Simulation summary

| Crystal | Symmetry | Case | Functional | Remark | Result |
|---|---|---|---|---|---|
| zinc-blende InP | - | Be_In–N_P complex, charge +2, Cs symmetry, local vibrational mode: the 4th highest of 9 found about its light atoms | DFT-r2SCAN | - | mode kinetic energy fraction on the defect Be 0.64; fraction of the mode's kinetic energy on a P atom 2.16 Å from the defect's Be atom (larger fraction of 2 such atoms) 0.14; fraction of the mode's kinetic energy on a P atom 2.16 Å from the defect's Be atom (smaller fraction of 2 such atoms) 0.14; mode kinetic energy fraction on the defect N 0.02; vibration angle of the defect's Be atom from a ⟨111⟩ direction 17 ° |
| 2H-WSe2 | P6_3/mmc | Nb_W–P_Se complex, 2H polytype, at the measured lattice, charge 0, Cs symmetry, local vibrational mode: the 2nd highest of 3 | DFT-r2SCAN | - | mode kinetic energy fraction on the defect P 0.79; fraction of the mode's kinetic energy on a Nb atom 2.42 Å from the defect's P atom 0.10; fraction of the mode's kinetic energy on a W atom 2.37 Å from the defect's P atom 0.08; vibration angle of the defect's P atom with respect to the c-axis 43 ° |
| baddeleyite (ZrO2) | - | C_O–Si_Zr complex, charge +3, at a 3-fold site of O, C1 symmetry, local vibrational mode: the 3rd highest of 3 | DFT-r2SCAN | may lie within the host's longitudinal optical band | mode kinetic energy fraction on the defect Si 0.29; squared amplitude of the normalised mass-weighted eigenvector on one O atom at a distance of 1.71 Å from the defect Si 0.23; squared amplitude of the normalised mass-weighted eigenvector on one O atom at a distance of 1.38 Å from the defect C 0.08; mode kinetic energy fraction on the defect C 0.07; squared amplitude of the normalised mass-weighted eigenvector on one O atom at a distance of 1.33 Å from the defect C 0.07 |
| cubic Y2O3 | Ia-3 | Al on Y's site next to Al on Y's site, charge 0, C1 symmetry, local vibrational mode: the 2nd highest of 3, mainly a stretch of O-Al | DFT-r2SCAN | the structure may be metastable in r2SCAN; may lie within the host's longitudinal optical band | squared amplitude of the normalised mass-weighted eigenvector on one O atom at a distance of 1.83 Å from the defect Al 0.50; fractional contribution to the mode's kinetic energy from the defect aluminum atom whose nearest oxygen neighbour is closer 0.13; squared amplitude of the normalised mass-weighted eigenvector on one O atom at a distance of 1.82 Å from the defect Al 0.06; squared amplitude of the normalised mass-weighted eigenvector on one O atom at a distance of 1.85 Å from the defect Al 0.05; kinetic energy distribution (KED) fraction for one oxygen atom in the vicinity of the defect 0.03 |
| HfZrO4 | Pc | C_O–V_O complex, polar orthorhombic phase, Hf and Zr in alternate (001) planes, charge +3, at a 3-fold site of O, C1 symmetry, local vibrational mode: the only one, mainly a stretch of O-C | DFT-r2SCAN | - | mode kinetic energy fraction on the defect C 0.63; squared amplitude of the normalised mass-weighted eigenvector on one O atom at a distance of 1.41 Å from the defect C 0.35 |
| A-type La2O3 | - | Al_La–Ge_La complex, charge -1, C1 but nearly Cs symmetry, local vibrational mode: the 3rd highest of 4, mainly a stretch of O-Al | DFT-r2SCAN | - | squared amplitude of the normalised mass-weighted eigenvector on one O atom at a distance of 1.81 Å from the defect Al 0.42; squared amplitude of the normalised mass-weighted eigenvector on one O atom at a distance of 1.83 Å from the defect Al 0.26; mode kinetic energy fraction on the defect Al 0.23; squared amplitude of the normalised mass-weighted eigenvector on one O atom at a distance of 1.77 Å from the defect Al 0.03; vibration angle of the defect's Al atom with respect to the c-axis 68 ° |
| theta-Al2O3 | - | Mg_Al–N_O complex, charge +1, at a 3-fold site of O, C1 symmetry, local vibrational mode: the only one, mainly a stretch of O-N | DFT-r2SCAN | - | mode kinetic energy fraction on the defect N 0.55; squared amplitude of the normalised mass-weighted eigenvector on one O atom at a distance of 1.40 Å from the defect N 0.41 |
| rhombohedral perovskite LaAlO3 | - | N_O–V_O complex, charge +3, C1 symmetry, local vibrational mode: the only one found about its light atoms, mainly a stretch of Al-N | DFT-r2SCAN | may lie within the host's longitudinal optical band | squared amplitude of the normalised mass-weighted eigenvector on one Al atom at a distance of 1.86 Å from the defect N 0.23; mode kinetic energy fraction on the defect N 0.22; fractional contribution of a nearby oxygen atom to the kinetic energy of the mode (greater of 2 such contributions) 0.14; fraction of the mode's kinetic energy on a nearby O atom (smaller contribution of 2 such atoms) 0.14; squared amplitude of the normalised mass-weighted eigenvector on one O atom at a distance of 1.63 Å from the defect N 0.02; vibration angle of the defect's N atom with respect to the c-axis 53 ° |
| 3C-SiC | F-43m | B on Si's site next to P on Si's site, 3C polytype, charge 0, Cs symmetry, local vibrational mode: the 4th highest of 4, mainly a stretch of C-B, in a phonon gap | DFT-r2SCAN | - | fraction of the mode's kinetic energy on a C atom 1.77 Å from the defect's B atom 0.50; mode kinetic energy fraction on the defect B 0.15; fraction of the mode's kinetic energy on a C atom 1.75 Å from the defect's B atom (larger fraction of 2 such atoms) 0.07; fraction of the mode's kinetic energy on a C atom 1.75 Å from the defect's B atom (smaller fraction of 2 such atoms) 0.06 |
| cubic ZnS | - | H_i–H_i complex, charge 0, D2d symmetry, local vibrational mode: the 3rd highest of 4, mainly a rattling of the whole H2 molecule | DFT-r2SCAN | - | fractional contribution of one of the defect's two hydrogen atoms to the kinetic energy of the mode 0.48; fraction of the mode's kinetic energy on the other of the two defect H atoms 0.48; angle between ⟨100⟩ and the displacement of the other of the two H atoms in the defect 1 ° |
| 2H-MoS2 | P6_3/mmc | Nb_Mo–O_S complex, 2H polytype, at the measured lattice, charge -1, Cs symmetry, local vibrational mode: the highest of 4 | DFT-r2SCAN | - | mode kinetic energy fraction on the defect O 0.83; fraction of the mode's kinetic energy on a Mo atom 2.06 Å from the defect's O atom (larger fraction of 2 such atoms) 0.04; fraction of the mode's kinetic energy on a Mo atom 2.06 Å from the defect's O atom (smaller fraction of 2 such atoms) 0.03; fraction of the mode's kinetic energy on a Nb atom 2.08 Å from the defect's O atom 0.03; vibration angle of the defect's O atom with respect to the c-axis 0 ° |
| rutile (TiO2) | - | Mg_Ti–H_i complex, charge -1, C1 symmetry, local vibrational mode: the 2nd highest of 2, a bend or wag of H across its bond to O | DFT-r2SCAN | the perfect host has unstable modes in r2SCAN | mode kinetic energy fraction on the defect H 0.93; squared amplitude of the normalised mass-weighted eigenvector on one O atom at a distance of 0.97 Å from the defect H 0.03; vibration angle of the defect's H atom with respect to the c-axis 84 ° |
| zinc-blende GaP | F-43m | Cd_Ga–Si_Ga complex, charge 0, Cs symmetry, local vibrational mode: the highest of 3, mainly a stretch of P-Si | DFT-r2SCAN | - | mode kinetic energy fraction on the defect Si 0.57; fraction of the mode's kinetic energy on a P atom 2.24 Å from the defect's Si atom 0.33; fraction of the mode's kinetic energy on a P atom 2.28 Å from the defect's Si atom 0.05; vibration angle of the defect's Si atom from a ⟨111⟩ direction 7 ° |
| zinc-blende GaAs | - | Ga_As–Li_i complex, charge -1, C3v symmetry, local vibrational mode: the 3rd highest of 3, mostly of atoms other than the defect's Li | DFT-r2SCAN | may lie within the host's longitudinal optical band | kinetic energy distribution (KED) fraction for one gallium atom in the vicinity of the defect 0.40; fraction of the mode's kinetic energy on a Ga atom 2.43 Å from the defect's Li atom 0.36; mode kinetic energy fraction on the defect Li 0.05; fraction of the mode's kinetic energy on an As atom 2.55 Å from the defect's Li (largest fraction among 3 such atoms) 0.03; proportion of the vibrational mode's kinetic energy carried by an As neighbour 2.55 Å away from the Li of the defect (2nd greatest share of 3 such neighbours) 0.03; fractional contribution to the mode's kinetic energy from the 3rd largest contributor of 3 arsenic atoms 2.55 Å from the defect's lithium 0.02 |
| alpha-GaN | - | Ca_Ga–F_i complex, charge -1, C1 symmetry, local vibrational mode: the highest of 9, mostly of atoms other than the defect's F | DFT-r2SCAN | - | squared amplitude of the normalised mass-weighted eigenvector on one N atom at a distance of 2.36 Å from the defect F 0.85; mode kinetic energy fraction on the defect F 0.04 |
| cubic diamond (C) | - | Al_C–N_C complex, charge -2, Cs symmetry, local vibrational mode: the only one | DFT-r2SCAN | - | mode kinetic energy fraction on the defect N 0.52; fraction of the mode's kinetic energy on a C atom 1.36 Å from the defect's N atom (larger fraction of 2 such atoms) 0.23; fraction of the mode's kinetic energy on a C atom 1.36 Å from the defect's N atom (smaller fraction of 2 such atoms) 0.22; vibration angle of the defect's N atom from a ⟨110⟩ direction 0 ° |
| diamond cubic Si | Fd-3m | B on Si's site next to interstitial Fe, charge +1, Cs but nearly C3v symmetry, local vibrational mode: the highest of 2 | DFT-r2SCAN | - | mode kinetic energy fraction on the defect B 0.85; fraction of the mode's kinetic energy on a Si atom 2.10 Å from the defect's B atom 0.09; vibration angle of the defect's B atom from a ⟨111⟩ direction 4 ° |
| monoclinic HfO2 | P2_1/c | Si_Hf–Cu_i complex, charge 0, C1 symmetry, local vibrational mode: the 2nd highest of 2, mainly a stretch of O-Si | DFT-r2SCAN | - | KE(O)/KE(mode) for O at 1.64 Å from defect Si (higher ratio of 2 such atoms) 0.53; fraction of the mode's kinetic energy on an O atom 1.64 Å from the defect's Si (smaller fraction of 2 such atoms) 0.23; mode kinetic energy fraction on the defect Si 0.17 |
| cubic Sc2O3 | - | Al_Sc–N_O complex, charge +4, C1 symmetry, local vibrational mode: the 6th highest of 6 found about its light atoms | DFT-r2SCAN | may lie within the host's longitudinal optical band | KE(O)/KE(mode) for O at 1.33 Å from defect N (higher ratio of 2 such atoms) 0.17; fraction of the mode's kinetic energy on an O atom 1.33 Å from the defect's N (smaller fraction of 2 such atoms) 0.16; mode kinetic energy fraction on the defect N 0.10; kinetic energy distribution (KED) fraction for one oxygen atom in the vicinity of the defect 0.10; mode kinetic energy fraction on the defect Al 0.09 |
| wurtzite AlN | P63mc | interstitial Al, charge +3, Cs symmetry, local vibrational mode: the 2nd highest of 2, mostly of atoms other than the defect's Al, in a phonon gap | DFT-r2SCAN | - | mode localization by kinetic energy fraction on the more strongly participating of 2 Al neighbors 2.40 Å from the defect's Al 0.03; mode KE fraction on an Al neighbour at 2.40 Å from the defect Al (lower value of 2 such neighbours) 0.02; squared amplitude of the normalised mass-weighted eigenvector on one N atom at a distance of 1.82 Å from the defect Al 0.02 |
| wurtzite BeO | P6_3mc | V_O–H_i complex, charge -1, Cs symmetry, local vibrational mode: the 2nd highest of 3 | DFT-r2SCAN | - | mode kinetic energy fraction on the defect H 0.92; fraction of the mode's kinetic energy on a Be atom 1.36 Å from the defect's H atom (larger fraction of 2 such atoms) 0.02; fraction of the mode's kinetic energy on a Be atom 1.36 Å from the defect's H atom (smaller fraction of 2 such atoms) 0.02; vibration angle of the defect's H atom with respect to the c-axis 87 ° |
| fluorite CaF2 | - | O_F–O_F complex, charge +1, D2h symmetry, local vibrational mode: the highest of 2, mainly a stretch of O-O | DFT-r2SCAN | - | fractional contribution of one of the defect's two oxygen atoms to the kinetic energy of the mode 0.50; fraction of the mode's kinetic energy on the other of the two defect O atoms 0.50; angle between ⟨100⟩ and the displacement of the other of the two O atoms in the defect 0 ° |
| diamond-cubic Ge | Fd-3m | N on Ge's site next to Si on Ge's site, at the measured lattice, charge -1, Cs symmetry, local vibrational mode: the 5th highest of 5, an asymmetric Ge-Si-Ge stretch | DFT-r2SCAN | - | mode kinetic energy fraction on the defect Si 0.73; fraction of the mode's kinetic energy on a Ge atom 2.51 Å from the defect's Si atom (larger fraction of 2 such atoms) 0.08; fraction of the mode's kinetic energy on a Ge atom 2.51 Å from the defect's Si atom (smaller fraction of 2 such atoms) 0.07; mode kinetic energy fraction on the defect N 0.04; fraction of the mode's kinetic energy on a Ge atom 1.98 Å from the defect's N atom 0.02; vibration angle of the defect's Si atom from a ⟨110⟩ direction 3 ° |
| tungstenite (WS2) | P6_3/mmc | N_S–H_i complex, 2H polytype, at the measured lattice, charge 0, C3v symmetry, local vibrational mode: the 3rd highest of 4 | DFT-r2SCAN | - | mode kinetic energy fraction on the defect N 0.86; mode kinetic energy fraction on the defect H 0.06; vibration angle of the defect's N atom with respect to the c-axis 0 ° |
| GaSb-I | - | Be_Ga–H_i complex, charge 0, C3v symmetry, local vibrational mode: the 4th highest of 4, a bend or wag of H across its bonds to Be and Sb, 2-fold degenerate | DFT-r2SCAN | - | mode kinetic energy fraction on the defect H 0.64; fraction of the mode's kinetic energy on a nearby Ga atom (largest contribution among 3 such atoms) 0.08; fractional contribution of a nearby gallium atom to the kinetic energy of the mode (2nd highest of 3 such contributions) 0.07; fraction of the mode's kinetic energy on a nearby Ga atom (3rd largest contribution among 3 such atoms) 0.07; fraction of the mode's kinetic energy on a Sb atom 1.76 Å from the defect's H atom 0.06 |
| zinc-blende SiGe | - | C_Si–V_Si complex, an ordered alloy, charge +1, Cs symmetry, local vibrational mode: the 2nd highest of 3 | DFT-r2SCAN | the cell may be too small; may depend on the cell's size and k-points | mode kinetic energy fraction on the defect C 0.93; fraction of the mode's kinetic energy on a Ge atom 2.11 Å from the defect's C atom (larger fraction of 2 such atoms) 0.02; fraction of the mode's kinetic energy on a Ge atom 2.11 Å from the defect's C atom (smaller fraction of 2 such atoms) 0.02; vibration angle of the defect's C atom from a ⟨110⟩ direction 0 ° |
| beta-Ga2O3 | C2/m | Be on Ga's site next to Si on Ga's site, charge 0, at a 4-fold site of Ga, C1 symmetry, local vibrational mode: the highest of 4, mainly a stretch of O-Si | DFT-r2SCAN | - | squared amplitude of the normalised mass-weighted eigenvector on one O atom at a distance of 1.64 Å from the defect Si 0.41; mode kinetic energy fraction on the defect Si 0.41; squared amplitude of the normalised mass-weighted eigenvector on one O atom at a distance of 1.65 Å from the defect Si 0.05; squared amplitude of the normalised mass-weighted eigenvector on one O atom at a distance of 1.67 Å from the defect Si 0.04; mode kinetic energy fraction on the defect Be 0.02 |
| HfSiO4 | I4_1/amd | B_Si–La_Hf complex, charge 0, Cs symmetry, local vibrational mode: the 2nd highest of 3 | DFT-r2SCAN | may lie within the host's longitudinal optical band | mode kinetic energy fraction on the defect B 0.44; KE(O)/KE(mode) for O at 1.38 Å from defect B (higher ratio of 2 such atoms) 0.13; fraction of the mode's kinetic energy on an O atom 1.38 Å from the defect's B (smaller fraction of 2 such atoms) 0.13; squared amplitude of the normalised mass-weighted eigenvector on one O atom at a distance of 1.50 Å from the defect B 0.03; vibration angle of the defect's B atom with respect to the c-axis 10 ° |
| zincite (ZnO) | - | Al_Zn–Cu_Zn complex, charge +1, Cs symmetry, local vibrational mode: the 3rd highest of 7, mainly a stretch of O-Al | DFT-r2SCAN | - | mode kinetic energy fraction on the defect Al 0.38; squared amplitude of the normalised mass-weighted eigenvector on one O atom at a distance of 1.80 Å from the defect Al 0.33; KE(O)/KE(mode) for O at 1.79 Å from defect Al (higher ratio of 2 such atoms) 0.13; fraction of the mode's kinetic energy on an O atom 1.79 Å from the defect's Al (smaller fraction of 2 such atoms) 0.09; vibration angle of the defect's Al atom with respect to the c-axis 89 ° |
| rutile GeO2 | P4_2/mnm | N_O–N_O complex, charge +2, C1 symmetry, local vibrational mode: the only one found about its light atoms, mainly a stretch of N-N | DFT-r2SCAN | - | fractional contribution of one of the defect's two nitrogen atoms to the kinetic energy of the mode 0.53; fraction of the mode's kinetic energy on the other of the two defect N atoms 0.47; tilt of the oscillation direction away from the c-axis for one of the two N atoms of the defect complex 72 ° |